Within r2SCAN+D3(BJ), MgGePN [I212121] (remark: doubtful: it includes the strain energy of another functional's geometry) is found to have a mixing enthalpy with respect to I-42d MgGeP2 and I-42d MgGeN2 of 206.4 meV/atom.